Simulation summary

formula  space group  system  functional  result
Pd1 Pt1 Ti6  No. 200  -  PET-OMAD-S (machine-learned potential)  shear modulus (VRH average) 63.83 GPa; polycrystalline Young's modulus (Hill) 166.5 GPa; elastic stiffness constant C11 226.9 GPa; elastic stiffness constant C12 99.20 GPa; elastic stiffness constant C44 63.82 GPa; Poisson's ratio νH in the Hill approximation 0.304
ordered CdSe0.25Te0.75  No. 6  biaxially strained by -1% in the (001) plane  HSE06  computed minimum direct band gap 1.300 eV; ΔE vs. the undeformed cell 1.353 meV/atom; direction-averaged in-plane stress σip (positive for tension) -0.644 GPa